RPBE//rev-vdW-DF2 predicts that the reaction SiBr2Cl2* → SiBr2Cl* + Cl* on Si-terminated Mo5Si3(110) has an E_TS − E(gas-phase reactant) of 1.02 eV.
LAK ΔSCF on r²SCAN geometries gives an O atom (neighbours Ga at 1.85 Å (which has 4 O), In at 2.07 Å (4 O), In at 2.16 Å (5 O); 2.84 Å from the defect) at an O vacancy (charge +2; the missing O was bonded to 1 In, 1 Ga and 1 Zn; nearest metals Ga at 1.8 Å, Zn at 1.8 Å, In at 2.2 Å, Zn at 2.8 Å and Zn at 3.3 Å) in low-density non-crystalline InGaZnO4 (mass density 5.53 g/cm³) (remark: not checked against measurements; a learned potential made the glass; without the cell's charged background, about 0.2 eV higher per unit of positive charge) an oxygen 1s core-level binding energy minus its mean value in the film without defects of 0.00 eV.
HSE06 predicts that a Cu_Ti center in anatase TiO2 [I41/amd] (charge +1, spin 2, about Cs symmetry, nucleus: Cu with 6 O at 1.94 to 2.04 Å, part of the defect and with the most spin) (remark: not checked against measurements; a lower, rearranged state exists) has a nuclear quadrupole coupling constant e²qQ/h of ⁶³Cu of -10.9 MHz and an EFG asymmetry parameter η of 0.02.
optB88-vdW//r²SCAN+rVV10 predicts that an inhibitor layer of aniline (bound by aniline + F* → C6H6N* + HF) on amorphous SiO2 with 4.1 F per nm² (1.45 nm² cell) (remark: r2SCAN+rVV10 missed its lab check on layers' densities and losses; one patch of a glass that a learned potential made; the slab has a lower form; this layer may not form) has an incremental reaction energy per molecule from 0 to 0.7 molecules per nm² of 0.48 eV, an incremental reaction energy per molecule from 0.7 to 1.4 molecules per nm² of 0.14 eV, an incremental reaction energy per molecule from 1.4 to 2.1 molecules per nm² of 0.31 eV and an incremental reaction energy per molecule from 2.1 to 2.8 molecules per nm² of 0.41 eV.
CCSD(T)//ωB97X-D3(BJ) predicts that the gas-phase dissociative electron attachment e⁻ + MgH(OiPr) → Mg(OiPr)⁻ + H (remark: not checked against measurements) has a thermochemical threshold at 0 K of 1.70 eV.
optB88-vdW on rev-vdW-DF2 geometries predicts that an ordered monolayer of the carboxylic acid C11H5F17O2 (R-COOH → RCOO* + H*, R = 1H,1H,2H,2H-perfluorodecyl, H* on a surface anion) on unfunctionalized Cu2O(111) (packing density 3.23 molecules/nm², 1 per supercell) (remark: this kind of calculation missed its lab check; such changes were mostly too negative; a non-stoichiometric surface may be more stable; includes a rearrangement of the surface) has a Φ_coated − Φ_uncoated (step in E_vac at zero band bending) of 0.54 eV.
DD-RSH-CAM gives a W_i center in zinc-blende BP [F-43m] a shortest W–B bond length, q = +2 of 2.07 Å, a shortest W–B bond length, q = +1 of 2.05 Å and a shortest W–B bond length, q = 0 of 2.07 Å.
B2GP-PLYP-D3(BJ)//ωB97X-D3(BJ) gives gaseous In(C5Me5)Me (name: methyl(pentamethylcyclopentadienyl)indium) (remark: not checked against measurements; a structure keeps a stray imaginary mode) an EA_ad (rearranged anion structure) of 1.65 eV and an anion vertical detachment energy (after anion rearrangement) of 2.32 eV.
r2SCAN gives chlorine substituting for oxygen in amorphous indium gallium zinc oxide (In:Ga:Zn = 2:3:1) (charge -1, as a chloride ion, with two electrons trapped near it, with Cl bonded to In at 2.51 Å, In at 2.64 Å, Ga at 2.65 Å, In at 2.86 Å) (remark: a learned potential made the glass; the ion has left its site, so it's more like an interstitial near a neutral vacancy) a highest harmonic vibrational frequency of the defect atoms (host fixed) of 290 cm⁻¹ and a Bader effective charge of that Cl of -0.68 e.
PW6B95-D3(BJ)//ωB97X-D3(BJ) predicts that the gas-phase ligand exchange Si(CH3)3(N(CH3)2) + Al(CH3)3 → Si(CH3)4 + Al(N(CH3)2)(CH3)2 (remark: not checked against measurements) has a ΔH of reaction at 298 K of -43.4 kJ/mol.
r²SCAN ΔSCF predicts that the (N_O–Ga_i) defect complex in monoclinic Ga2O3 (charge 0, on the O site with 3 Ga at 1.84 to 1.94 Å, atom: O with 3 Ga at 1.81 to 1.88 Å, 1.9 Å from the defect) (remark: such values missed their lab check) has an O 1s core-level shift relative to the same site in the perfect crystal of -0.55 eV, an O 1s XPS chemical shift vs. the mean of all oxygen sites in the defect-free crystal of -0.43 eV, an O 1s BE shift due to initial-state effects, relative to the same lattice site in the pristine bulk of -0.46 eV and a core-hole screening component of the oxygen 1s XPS chemical shift vs. the same crystallographic site in the defect-free crystal of -0.09 eV.
PBE0-D3(BJ)//ωB97X-D3(BJ) gives dissociative ionization of gas-phase CF4 by electron impact to give CF3⁺ + F + 2e⁻ a thermochemical threshold at 0 K of 14.48 eV.
DD-RSH-CAM gives O on S's site in 2H-WS2 [P63/mmc] an only stable charge state of 0.00 e.
HSE06 on r²SCAN+rVV10 geometries predicts that Al_Hf–V_O pair at the 180° (010) DW in polar o-phase HfO2 (Pca2_1) (defect complex of charge +1 at (0, 0, 0) and (-0.25, -0.25, -0.25) in the paraelectric parent cell, 3-coordinated O site, one per 53 Å² of wall, tetragonal pattern unreversed, polar layers unshifted, oxygen staying within its cation tetrahedron as the wall advances) (remark: not checked against measurements) has a DW migration barrier, defect-free, same wall area of 0.254 eV.
r2SCAN predicts that the bound O–vacancy pair, with the vacancy on the B site, in hexagonal TiB2 [P6/mmm] (O adjacent to 1 B) has a lowest of the three local vibrational mode energies of O (host atoms fixed) of 43 meV, an O vibrational energy ħω (middle of three modes, frozen host lattice) of 56 meV and a highest vibrational mode energy ħω of O (host atoms fixed) of 93 meV.
LAK gives hexagonal Pd2Ge [P-62m] (r2SCAN structure) a ballistic conductance per unit area across the (0001) plane of 0.519 ×10¹⁵ S/m², a ballistic conductance per unit area across the (10-10) plane of 0.403 ×10¹⁵ S/m², a ballistic conductance per unit area across the (11-20) plane of 0.406 ×10¹⁵ S/m² and a ballistic conductance per unit area across the (10-11) plane of 0.480 ×10¹⁵ S/m².
transition-state theory on HSE06-D3(BJ)//r²SCAN+rVV10 gives the reaction SiHCl3(g) → SiHCl2* + Cl* (dissociative adsorption; the two halves go to the two atoms of one dimer) at whichever two nearby dimer atoms give the lowest path (bare Si and bare Si) on Si(001)-2×1, clean, simulated with four surface dimers per cell (periodic surface cell, 1.18 nm²) (remark: r2SCAN+rVV10 missed its lab check on barriers) a log rate (base 10, s⁻¹ per free site) with the gas at 1 Torr as the initial state, at 400 °C of 3.7, a log rate (base 10, s⁻¹ per free site) with the gas at 1 Torr as the initial state, at 600 °C of 3.2, a log rate (base 10, s⁻¹ per free site) with the gas at 1 Torr as the initial state, at 800 °C of 2.9, a log rate (base 10, s⁻¹ per free site) with the gas at 1 Torr as the initial state, at 1000 °C of 2.7, a log k (base 10, s⁻¹) referenced to the adsorbed state, T = 400 °C of 11.1 and a log k (base 10, s⁻¹) referenced to the adsorbed state, T = 600 °C of 11.2.
B3LYP-D4/C-PCM predicts that the hydrolysis of the Si-Si bond in Si(SiH3)3-SiH3 (a cluster model of silicon) in aqueous solution (3 additional explicit water molecules, pure water, direct pathway without an adduct) (remark: this method missed its lab check) has a free-energy increase ΔG at 25 °C between the two states identified by ωB97M-V as setting the barrier of 169.2 kJ/mol.
HSE06 on r²SCAN+rVV10 geometries gives w-AlN:Cr with Cr at 25% of cation sites (fully relaxed, one Al36Cr12N48 SQS, uniform switching through the layered hexagonal (P6_3/mmc) structure) (remark: not checked against measurements; a structure has almost no gap, so the k-mesh may be too coarse; an electronic state is unsure) a transition-state energy for polarization switching, relative to the initial polar state of 58.3 meV per formula unit.
rev-vdW-DF2 predicts that the elementary step CHCCCH* → 2CHC* on silicon-terminated IrSi(011) (indexed with b < a < c) (remark: the barrier may be too low, as DFT didn't follow the whole path) has a TS bond distance of the cleaving C–C bond of 2.38 Å, a modulus of the imaginary harmonic frequency of the transition structure on a rigid slab of 314 cm⁻¹, a Bader charge on the adsorbate in the transition state (net) of -1.66 e and a zero-point energy correction to the forward activation energy of -0.10 eV.
HISS + one-dimensional multiphonon theory with HSE06 coupling gives a Ge_N center in hexagonal GaN (spin state with total moment 1 μB for defect charge +4 and 2 μB for defect charge +3, metastable form of the defect at charge +4) (remark: it has rearranged away from the named sites; one charge is never the lowest (negative U); the same atoms are lower as another defect; the spin is unsure; a lower electronic state was found; one vibration describes it poorly; from an extrapolated curve; other routes probably dominate; depends on where the coupling is taken; such values missed their lab check badly, and real capture can be far faster) a σ_n(T = 300 K) for direct multiphonon capture of an electron at a defect of charge +4 of 4.1e-21 cm².
B3LYP-D4/C-PCM gives the transition state in the aqueous cleavage of the Si-H bond of Si-H at a corner of a ten-atom cage cut from silicon and capped with H, as on a (111) face (a cluster model of silicon) by HF (3 further explicit waters, etchant at 1 mol/L, direct path with no adduct; at this point: Si-F forms, Si-H breaks and 3 H transfers) a Si(central)–H(leaving) bond length of 1.773 Å, a magnitude of the imaginary frequency ν‡ of 1060 cm⁻¹, a length of the forming Si–F bond of 1.704 Å and an angle θ between the incipient bond and the bond to the leaving group (LG) of 81 degrees.
detailed balance with unit sticking on r²SCAN+rVV10//rev-vdW-DF2 gives adsorbed SiH3Cl on Co/Si-terminated CoSi(100) (remark: the same calculation in rev-vdW-DF2 missed its lab check on binding energies; the slab's lower magnetic state isn't used) a common logarithm of the desorption rate coefficient k_des in s⁻¹ at 200 °C of -1.8, a common logarithm of the desorption rate coefficient k_des in s⁻¹ at 300 °C of 1.4 and a common logarithm of the desorption rate coefficient k_des in s⁻¹ at 400 °C of 3.6.
harmonic transition-state theory on optB88-vdW//rev-vdW-DF2 gives SiH2CH2CHCH2(ads) → SiHCH2CHCH2(ads) + H(ads) on CoSi2(110) with mixed Co/Si termination (remark: the same calculation in rev-vdW-DF2 missed its lab check on barriers) a log10 of the forward rate constant in s⁻¹ at 200 °C of 9.5, a log10 of the forward rate constant in s⁻¹ at 300 °C of 10.2 and a log10 of the forward rate constant in s⁻¹ at 400 °C of 10.7.